With DD-PBE0 on HSE06 geometries, we obtain for Nb on Zr's site next to interstitial H in monoclinic ZrO2 in P21/c (charge +1, spin 1/2, about C1 symmetry, nucleus: Zr with 7 O at 2.05 to 2.26 Å, 3.41 Å from the atom with the most spin) (remark: not checked against measurements) a quadrupole coupling eQVzz/h of ⁹¹Zr of -24.9 MHz.